Computed values

formula & space group & theory & result \\
\hline
CsHg2Br5 & P21/m & PBE & density 4.80 g/cm³ \\
KV(SO₄)₂ & #12 & r2SCAN & volume 14 Å³ per atom \\